Computed values

Within PBE+D3(BJ), C_P in trigonal GaP in P3m1 (1-in-18 replacement) (remark: doubtful: it includes the strain energy of another functional's geometry) is found to have an energy of substitution of 2.67 eV. Cl_S (next to 2 Mo and 1 Re) in orthorhombic ReMoS2Te2 in Imm2 (1-in-8 replacement) was studied in PBE (remark: doubtful: it includes the strain energy of another functional's geometry), where its energy of substitution equals 0.64 eV.